Computed values

Ni2CuAl4 (R-3m) by DFT (r2SCAN) -> ΔE<sub>f</sub> -0.50 eV atom⁻¹
tetragonal Ge<sub>4</sub>PtS<sub>3</sub>Te<sub>2</sub> (I4mm) by DFT (r2SCAN) -> ΔE<sub>f</sub> 0.01 eV atom⁻¹
tetragonal Cd<sub>2</sub>MgPd<sub>5</sub> (I4/mmm) by DFT (r2SCAN) -> ΔE<sub>f</sub> -0.48 eV atom⁻¹
orthorhombic NO<sub>2</sub>ScZr (I2<sub>1</sub>2<sub>1</sub>2<sub>1</sub>) by TM (remark: doubtful: it includes the strain energy of another functional's geometry) -> ΔE<sub>f</sub> -2.73 eV atom⁻¹
PtAl4Pb (P4/mmm) by hybrid DFT (HSE06) -> ΔE<sub>f</sub> -0.37 eV atom⁻¹
monoclinic HgMg<sub>4</sub>S<sub>2</sub>Te<sub>3</sub> (Cm) by hybrid DFT (HSE06) -> ΔE<sub>f</sub> -1.00 eV atom⁻¹
rhombohedral As<sub>2</sub>C<sub>3</sub>Ta<sub>5</sub> (R-3m) by hybrid DFT (HSE06) -> ΔE<sub>f</sub> -0.69 eV atom⁻¹
AgCd2AlSe4 (I-42m) by hybrid DFT (HSE06) -> ΔE<sub>f</sub> -0.77 eV atom⁻¹
rhombohedral AgHoO<sub>2</sub> (R-3m) by DFT (PBEsol) (remark: not the ground state) -> ΔE<sub>f</sub> -2.05 eV atom⁻¹
cubic Hg<sub>3</sub>S<sub>4</sub>Sn (P-43m) by hybrid DFT (HSE06) -> ΔE<sub>f</sub> -0.19 eV atom⁻¹
quaternary Heusler CoCrFeGe (F-43m) by DFT (PBEsol) -> ΔE<sub>f</sub> -0.11 eV atom⁻¹
rhombohedral AlInMgO<sub>6</sub>Pb (R3) by MACE-MPA-0 (machine-learned potential) -> ΔE<sub>f</sub> -2.04 eV atom⁻¹
Fe3Si (Fm-3m) by RPA@PBEsol (remark: doubtful: it includes the strain energy of another functional's geometry) -> ΔE<sub>f</sub> -0.24 eV atom⁻¹ [experiment: formation enthalpy -93.8 kJ/mol (298 K)]
rhombohedral Cl<sub>6</sub>Cu<sub>2</sub>InTl (R-3) by WC (remark: doubtful: it includes the strain energy of another functional's geometry) -> ΔE<sub>f</sub> -0.84 eV atom⁻¹
tetragonal AuCuI<sub>6</sub>K<sub>2</sub> (I4/mmm) by PET-OMAD-S (machine-learned potential) -> ΔE<sub>f</sub> -0.75 eV atom⁻¹
rhombohedral ordered Sn<sub>0.5</sub>Ge<sub>0.5</sub>Se (R-3m) by DFT (r2SCAN) -> ΔE<sub>f</sub> -0.26 eV atom⁻¹